DFT-HSE06 predicts that Y2ZrO5 (Pnma) has a calculated band gap of 5.49 eV.